Crystal; Symmetry; Case; Theory; Result
TiZr3N4; P4/mmm; -; GGA-PBE; density of states within about 0.2 eV of the Fermi level 0.379 states/eV per atom
GeSiC2; P-4m2; +1% uniaxial strain along [001]; GGA-PBE; electron effective mass 0.31 electron masses